Simulation summary

formula, case, functional, remark, a_iso(⁶⁷Zn) [MHz], smallest-magnitude ⁶⁷Zn A-tensor principal component [MHz], intermediate-magnitude ⁶⁷Zn A-tensor principal component [MHz], zinc-67 principal hyperfine parameter A of largest magnitude [MHz]
amorphous InGaZnO4, "Zn atom (neighbours O at 1.89, 1.93, 2.02 and 2.20 Å; H at 1.75 Å; nearest metal Ga at 2.96 Å; 1.75 Å from the defect) at interstitial H (charge 0; as H on metal; nearest metals Zn at 1.8 Å, Zn at 2.3 Å, In at 3.2 Å, Ga at 3.2 Å and In at 3.3 Å)", LAK on r2SCAN geometries, a learned potential made the glass; the structure isn't a minimum in HSE06; the isotropic part lacks core polarization; this form is never the stable one in HSE06, -74.4, -49.0, -77.4, -96.7